Simulation summary

At the LDA level, AuV (P4/mmm, no. 123) shows a density of states within about 0.4 eV of the Fermi energy of 1.240 states/eV per atom. At the GGA-PBEsol level, Al2Ga2N2PAs (Fmm2) shows a density of states within about 0.4 eV of the Fermi energy of 0.151 states/eV per atom, a maximum zone-centre phonon frequency ω_max of the modelled cell of 576.5 cm^-1 and an energy of mixing ΔE_mix (reference states: Ga4N2PAs and Al4N2PAs, both in space group I-42m) of -4.182 meV atom⁻¹. According to TPSS, rutile-type iridium oxide has a density of states within about 0.4 eV of the Fermi energy of 0.471 states/eV per atom. At the r²SCAN+SOC level, Sn2ScY (Pm, no. 6) shows a density of states within about 0.4 eV of the Fermi energy of 0.549 states/eV per atom. At the optB88-vdW level, Al3Ni4Nb2Ge3 (I4/mmm, no. 139) (at 5 GPa) shows a density of states within about 0.4 eV of the Fermi energy of 0.351 states/eV per atom. According to GGA-PBEsol, In2Ga2N3As (Cm) has a density of states within about 0.4 eV of the Fermi energy of 0.123 states/eV per atom, a G_VRH of 44.12 GPa, a Hill Young's modulus EH of 116.5 GPa, a Poisson's ratio (Voigt–Reuss–Hill average) of 0.321, an empirically estimated Vickers hardness of 6.662 GPa and a polycrystalline longitudinal sound velocity of 5.130 km/s. According to SOGGA11, Pd3Pt6ScY2 (C2/m, no. 12) (+1.5% biaxial strain in the (010) plane, other dimensions held) has a density of states within about 0.4 eV of the Fermi energy of 0.717 states/eV per atom, a strain energy of 7.748 meV atom⁻¹ and an average in-plane normal stress (+ tensile, − compressive) of 5.106 GPa. At the r²SCAN level, Fe2GaB2 (P2/m) shows a density of states within about 0.4 eV of the Fermi energy of 0.256 states/eV per atom, a spin polarization near EF of -4.59 %, a maximum zone-centre phonon frequency ω_max of the modelled cell of 921.0 cm^-1 and a largest atomic spin magnetic moment of 1.609 μB. According to HSE, Sn6Cu3NiCo2 (R-3, no. 148) (at 4 GPa) has a density of states within about 0.4 eV of the Fermi energy of 0.384 states/eV per atom. According to HISS+SOC, Mo2WRh5 (Amm2) has a density of states within about 0.4 eV of the Fermi energy of 0.469 states/eV per atom and an energy of mixing ΔE_mix (reference states: Mo3Rh5 and W3Rh5, both in space group Amm2) of -10.92 meV atom⁻¹. At the r²SCAN level, Pt5Sn (P-1) shows a density of states within about 0.4 eV of the Fermi energy of 0.748 states/eV per atom. According to r²SCAN, ZnYCa (Cm, no. 8) has a density of states within about 0.4 eV of the Fermi energy of 0.839 states/eV per atom and a maximum zone-centre phonon frequency ω_max of the modelled cell of 196.4 cm^-1. At the AM05 level, L12 Ir3Ti (Pm-3m, no. 221) shows a density of states within about 0.4 eV of the Fermi energy of 0.731 states/eV per atom. According to GGA-PBEsol, ordered CaCuSb0.25As0.75 (I4mm, no. 107) (at 10 GPa) has a density of states within about 0.4 eV of the Fermi energy of 0.144 states/eV per atom. According to AM05, CoRhBaAs2 (F222, no. 22) has a density of states within about 0.4 eV of the Fermi energy of 0.793 states/eV per atom. According to HSE03, NiCoFe4B4 (C2/m, no. 12) has a density of states within about 0.4 eV of the Fermi energy of 0.295 states/eV per atom, a spin polarization near EF of -43.58 % and a largest atomic spin magnetic moment of 2.991 μB. According to r²SCAN, ordered La3AsSe1.5S0.5 (C2, no. 5) (on the lattice of La6P2Se3S) has a density of states within about 0.4 eV of the Fermi energy of 0.464 states/eV per atom. At the HSE12s level, AlY (Pm-3m, no. 221) shows a density of states within about 0.4 eV of the Fermi energy of 0.340 states/eV per atom. At the OFR2 level, cubic Laves phase Cr2Nb shows a density of states within about 0.4 eV of the Fermi energy of 1.085 states/eV per atom. At the r²SCAN level, Rh3V (R-3m, no. 166) shows a density of states within about 0.4 eV of the Fermi energy of 0.681 states/eV per atom and a maximum zone-centre phonon frequency ω_max of the modelled cell of 277.2 cm^-1. At the HISS level, Li4Hf2ZnIn5 (I4/mmm) shows a density of states within about 0.4 eV of the Fermi energy of 0.292 states/eV per atom and an energy of mixing ΔE_mix (reference states: Li2HfZn3 and Li2HfIn3, both in space group P4/mmm) of -0.483 meV atom⁻¹. At the r²SCAN level, W4Si7Ge (Imm2) shows a density of states within about 0.4 eV of the Fermi energy of 0.112 states/eV per atom, a maximum zone-centre phonon frequency ω_max of the modelled cell of 442.0 cm^-1 and an energy of mixing ΔE_mix (reference states: WSi2 and WGe2, both in space group I4/mmm) of 10.99 meV atom⁻¹. According to PBEsol+SOC, MoTi5N6 (P-62m, no. 189) has a density of states within about 0.4 eV of the Fermi energy of 0.582 states/eV per atom, a largest atomic spin magnetic moment of 0.458 μB and a maximum absolute site-resolved orbital moment m_orb of 0.008 μB. At the AM05 level, NiCoIr10 (I4/mmm, no. 139) shows a density of states within about 0.4 eV of the Fermi energy of 1.119 states/eV per atom, a spin polarization near EF of -9.73 % and a largest atomic spin magnetic moment of 1.402 μB.